an O vacancy near the interface of SiO2 on Si0.75Ge0.25(001) strained to Si, 0.9 Å into the Si0.75Ge0.25 from interface 1, total charge 0, reaction: Si-Si + HF → Si-F + H-Si
functional: r²SCAN+rVV10
remark: one path at one site in one model; the reactants have a lower arrangement; not checked against measurements
IS energy referenced to the separated reactants, neutral site and gas-phase HF: -0.18 eV